When TaNbMo6 (space group P4/mmm, #123) is calculated with HISS, the calculated bandgap energy is 0.00 eV.
We ran HSE12s on GaAl3PAs3 (space group Cm, #8) and found that its calculated bandgap energy is 2.06 eV.